transition-state theory on optB88-vdW//r2SCAN+rVV10 gives tetraisopropoxohafnium adsorbed on a full inhibitor layer of (dimethylamino)trimethylsilane (bound by SiMe3(NMe2) + H* → SiC3H9* + C2H7N; 2.8 per nm²), less one molecule per cell, on amorphous SiO2 with 4.1 OH per nm² (1.45 nm² cell) (remark: not checked against measurements; crowded by its periodic images; one patch of a glass that a learned potential made; the slab has a lower form; with estimated vibrations) an Arrhenius activation energy of molecular desorption at 250 °C of 1.17 eV, a log10 of the first-order rate constant for molecular desorption in s⁻¹ at 150 °C of 5.9, a log10 of the first-order rate constant for molecular desorption in s⁻¹ at 250 °C of 8.6 and a log10 of the first-order rate constant for molecular desorption in s⁻¹ at 350 °C of 10.4. transition-state theory on optB88-vdW//r2SCAN+rVV10 predicts that MoCl5 adsorbed on a-Ta2O5 (4.7 OH/nm²) (1.27 nm² supercell) (remark: not checked against measurements; includes a surface proton's move; one patch of a glass that a learned potential made; the slab has a lower form) has an Arrhenius activation energy of molecular desorption at 250 °C of 2.35 eV, a log10 of the first-order rate constant for molecular desorption in s⁻¹ at 150 °C of -9.9, a log10 of the first-order rate constant for molecular desorption in s⁻¹ at 250 °C of -4.6, a log10 of the first-order rate constant for molecular desorption in s⁻¹ at 350 °C of -0.9 and a log10 of the first-order rate constant for molecular desorption in s⁻¹ at 450 °C of 1.7. transition-state theory on rev-vdW-DF2//r2SCAN+rVV10 gives MoCl5 adsorbed on a full inhibitor layer of methanesulfonic acid (bound by MeSO3H → CH3SO3* + ½ H2; 5.9 per nm²), less one molecule per cell, on bare Mo(110) (1.54 nm² cell) (remark: not checked against measurements; each molecule is taken to wait as the bound ion; the adsorbed precursor is ionized, so this holds only at about one per cell; the reference layer relaxed to a lower form; with estimated vibrations) an Arrhenius activation energy of molecular desorption at 400 °C of 2.28 eV, a log10 of the first-order rate constant for molecular desorption in s⁻¹ at 250 °C of -5.1, a log10 of the first-order rate constant for molecular desorption in s⁻¹ at 400 °C of -0.2 and a log10 of the first-order rate constant for molecular desorption in s⁻¹ at 550 °C of 2.9. transition-state theory on rev-vdW-DF2//r2SCAN+rVV10 gives MoO2Cl2 adsorbed on a full inhibitor layer of benzenethiol (bound by PhSH + OH* → C6H5S* + H2O; 2.7 per nm²) on a-Al2O3 (7.2 OH/nm²) (1.11 nm² supercell) (remark: not checked against measurements; one patch of a glass that a learned potential made; the slab has a lower form; with estimated vibrations) an Arrhenius activation energy of molecular desorption at 400 °C of 0.87 eV, a log10 of the first-order rate constant for molecular desorption in s⁻¹ at 250 °C of 8.9, a log10 of the first-order rate constant for molecular desorption in s⁻¹ at 400 °C of 10.8 and a log10 of the first-order rate constant for molecular desorption in s⁻¹ at 550 °C of 11.9. transition-state theory on ωB97M-V//r2SCAN+rVV10 gives (cyclopentadienyl)tris(dimethylamido)hafnium adsorbed on a full inhibitor layer of methanesulfonic acid (bound by MeSO3H + OH* → CH3SO3* + H2O; 4.2 per nm²), less one molecule per cell, on a-HfO2 (6.7 OH/nm²) (1.19 nm² supercell) (remark: not checked against measurements; one patch of a glass that a learned potential made; the reference layer relaxed to a lower form; with estimated vibrations) an Arrhenius activation energy of molecular desorption at 250 °C of 0.93 eV, a log10 of the first-order rate constant for molecular desorption in s⁻¹ at 150 °C of 8.1, a log10 of the first-order rate constant for molecular desorption in s⁻¹ at 250 °C of 10.2 and a log10 of the first-order rate constant for molecular desorption in s⁻¹ at 350 °C of 11.6. transition-state theory on optB88-vdW//r2SCAN+rVV10 gives MoCl5 adsorbed on a full inhibitor layer of diethyl disulfide (bound by Et2S2 → 2 C2H5S*; 2.7 per nm²), less one molecule per cell, on bare W(110) (1.48 nm² cell) (remark: not checked against measurements; the inhibitors move aside, over an unknown barrier; with estimated vibrations) an Arrhenius activation energy of molecular desorption at 400 °C of 6.07 eV, a log10 of the first-order rate constant for molecular desorption in s⁻¹ at 250 °C of -39.9, a log10 of the first-order rate constant for molecular desorption in s⁻¹ at 400 °C of -26.8 and a log10 of the first-order rate constant for molecular desorption in s⁻¹ at 550 °C of -18.5. transition-state theory on r2SCAN+rVV10 predicts that tricarbonyl(trimethylenemethane)ruthenium adsorbed on a full inhibitor layer of iodoethane (bound by EtI → C2H4* + I* + ½ H2; 2.5 per nm²), less one molecule per cell, on bare Ru(0001) (1.57 nm² cell) (remark: not checked against measurements; the inhibitors move aside, over an unknown barrier; with estimated vibrations) has an Arrhenius activation energy of molecular desorption at 250 °C of 3.49 eV, a lg(A/s⁻¹) for desorption of the undissociated molecule, T = 250 °C of 18.2, a log10 of the first-order rate constant for molecular desorption in s⁻¹ at 150 °C of -23.4, a log10 of the first-order rate constant for molecular desorption in s⁻¹ at 250 °C of -15.5 and a log10 of the first-order rate constant for molecular desorption in s⁻¹ at 350 °C of -10.1. transition-state theory on optB88-vdW//r2SCAN+rVV10 predicts that MoO2Cl2 adsorbed on a full inhibitor layer of butylphosphonic acid (bound by BuPO3H2 + H* → PC4H10O3* + H2; 5.1 per nm²), less one molecule per cell, on Si(100)-(2×1) with two H per dimer, one on each dimer atom (1.18 nm² supercell) (remark: not checked against measurements; with estimated vibrations) has an Arrhenius activation energy of molecular desorption at 400 °C of 0.87 eV, a log10 of the first-order rate constant for molecular desorption in s⁻¹ at 250 °C of 9.0, a log10 of the first-order rate constant for molecular desorption in s⁻¹ at 400 °C of 10.9 and a log10 of the first-order rate constant for molecular desorption in s⁻¹ at 550 °C of 12.1. transition-state theory on r2SCAN+rVV10 gives TiCl4 adsorbed on a full inhibitor layer of acetylacetone (enol) (bound by Hacac + NH2* → C5H7O2* + NH3; 3.4 per nm²) on a-Si3N4 slab terminated by NH2 (4.3 nm⁻²) and NH (4.3 nm⁻²) (1.16 nm² supercell) (remark: not checked against measurements; one patch of a glass that a learned potential made; the slab has a lower form; with estimated vibrations) an Arrhenius activation energy of molecular desorption at 250 °C of 0.97 eV, a lg(A/s⁻¹) for desorption of the undissociated molecule, T = 250 °C of 17.1, a log10 of the first-order rate constant for molecular desorption in s⁻¹ at 150 °C of 5.5, a log10 of the first-order rate constant for molecular desorption in s⁻¹ at 250 °C of 7.7 and a log10 of the first-order rate constant for molecular desorption in s⁻¹ at 350 °C of 9.2. transition-state theory on r2SCAN+rVV10 predicts that MoCl5 adsorbed on a full inhibitor layer of 3-hexyne (bound by hexyne → C6H9* + ½ H2; 2.7 per nm²), less one molecule per cell, on clean copper (111) surface (1.48 nm² supercell) (remark: not checked against measurements; the inhibitors move aside, over an unknown barrier; with estimated vibrations) has an Arrhenius activation energy of molecular desorption at 400 °C of 3.65 eV, a lg(A/s⁻¹) for desorption of the undissociated molecule, T = 400 °C of 17.7, a log10 of the first-order rate constant for molecular desorption in s⁻¹ at 250 °C of -17.5, a log10 of the first-order rate constant for molecular desorption in s⁻¹ at 400 °C of -9.6 and a log10 of the first-order rate constant for molecular desorption in s⁻¹ at 550 °C of -4.7. transition-state theory on rev-vdW-DF2//r2SCAN+rVV10 predicts that aniline adsorbed on bare TiN(100) surface (1.16 nm² supercell) (remark: not checked against measurements) has an Arrhenius activation energy of molecular desorption at 250 °C of 1.06 eV, a log10 of the first-order rate constant for molecular desorption in s⁻¹ at 150 °C of 5.0, a log10 of the first-order rate constant for molecular desorption in s⁻¹ at 250 °C of 7.5, a log10 of the first-order rate constant for molecular desorption in s⁻¹ at 350 °C of 9.1 and a log10 of the first-order rate constant for molecular desorption in s⁻¹ at 450 °C of 10.2. transition-state theory on rev-vdW-DF2//r2SCAN+rVV10 predicts that bis(cyclopentadienyl)dihydridomolybdenum adsorbed on clean platinum (111) surface (1.07 nm² supercell) (remark: this method missed its lab check on desorption; its electronic state is in doubt; the adsorbed molecule has a nearly broken bond) has an Arrhenius activation energy of molecular desorption at 250 °C of 2.80 eV, a log10 of the first-order rate constant for molecular desorption in s⁻¹ at 150 °C of -14.3, a log10 of the first-order rate constant for molecular desorption in s⁻¹ at 250 °C of -7.9, a log10 of the first-order rate constant for molecular desorption in s⁻¹ at 350 °C of -3.6 and a log10 of the first-order rate constant for molecular desorption in s⁻¹ at 450 °C of -0.5. transition-state theory on optB88-vdW//r2SCAN+rVV10 gives tricarbonyl(trimethylenemethane)ruthenium adsorbed on a full inhibitor layer of butanethiol (bound by BuSH + OH* → C4H9S* + H2O; 3.8 per nm²) on disordered RuO2 layer on Ru(0001), with 3.8 OH per nm² (a model of ruthenium's native oxide) (1.57 nm² supercell) (remark: not checked against measurements; its electronic state is in doubt; one patch of a glass that a learned potential made; with estimated vibrations) an Arrhenius activation energy of molecular desorption at 250 °C of 0.68 eV, a log10 of the first-order rate constant for molecular desorption in s⁻¹ at 150 °C of 9.4, a log10 of the first-order rate constant for molecular desorption in s⁻¹ at 250 °C of 11.0 and a log10 of the first-order rate constant for molecular desorption in s⁻¹ at 350 °C of 12.0. transition-state theory on optB88-vdW//r2SCAN+rVV10 predicts that bis(ethylcyclopentadienyl)ruthenium adsorbed on a full inhibitor layer of butanethiol (bound by BuSH + OH* → C4H9S* + H2O; 2.7 per nm²) on a-TiO2 (4.1 OH/nm²) (1.46 nm² supercell) (remark: not checked against measurements; one patch of a glass that a learned potential made; with estimated vibrations) has an Arrhenius activation energy of molecular desorption at 250 °C of 1.03 eV, a log10 of the first-order rate constant for molecular desorption in s⁻¹ at 150 °C of 5.9, a log10 of the first-order rate constant for molecular desorption in s⁻¹ at 250 °C of 8.3 and a log10 of the first-order rate constant for molecular desorption in s⁻¹ at 350 °C of 9.9. transition-state theory on HSE06-D3(BJ)//r2SCAN+rVV10 gives HfCl4 adsorbed on a full inhibitor layer of acetylacetone (enol) (bound by Hacac + OH* → C5H7O2* + H2O; 3.0 per nm²), less one molecule per cell, on monoclinic ZrO2(-111), hydroxylated (4.5 bridging OH per nm²) (1.33 nm² supercell) (remark: not checked against measurements; the reference layer relaxed to a lower form; with estimated vibrations) an Arrhenius activation energy of molecular desorption at 250 °C of 2.20 eV, a log10 of the first-order rate constant for molecular desorption in s⁻¹ at 150 °C of -9.0, a log10 of the first-order rate constant for molecular desorption in s⁻¹ at 250 °C of -4.0 and a log10 of the first-order rate constant for molecular desorption in s⁻¹ at 350 °C of -0.6.